DFT results

wurtzite AlN (space group P63mc), Sc on Al's site next to a vacancy of Al, charge -1, spin 1, about Cs symmetry, nucleus: Al with 4 N at 1.87 to 1.89 Å, 1.87 Å from the atom with the most spin, mean of 2 alike / DD-PBE0 on HSE06 geometries / quadrupole coupling eQVzz/h of ²⁷Al: 3.09 MHz / net spin on the atom (in its Voronoi cell): -0.001 electrons
α-Al2O3 (space group R-3c), C on O's site next to Y on Al's site, charge +1, spin 1/2, about C1 symmetry, nucleus: Al with 5 O at 1.86 to 1.99 Å and 1 C at 2.10 Å, 2.1 Å from the atom with the most spin / DFT-HSE06 (remark: a lower, rearranged state exists) / quadrupole coupling eQVzz/h of ²⁷Al: -3.53 MHz / field-gradient asymmetry η: 0.68 / net spin on the atom (in its Voronoi cell): 0.031 electrons / net s spin on the atom (in its PAW sphere): 0.005 electrons / net p spin on the atom (in its PAW sphere): 0.011 electrons / net d spin on the atom (in its PAW sphere): 0.007 electrons